Compound  Space group  Theory  Remark  Directional harmonic mean hole mass ⟨1/mh*⟩⁻¹ [mₑ]
Cr2GaNaO8  C2/m  PBEsol  doubtful  2.072
PbSnS2  Amm2  v2-sregTM  -  0.226